[PET-OMat, by classical dynamics at 300 K] EuLaO6ScZr (P21, #4), temperature: 2400: linear thermal expansivity at 300 K by molecular dynamics using a universal machine-learned force field = 11.0 ppm/°C
[r²SCAN+rVV10] I2P4S5 (P1, #1): magnetization M = 0.00 μ_B/atom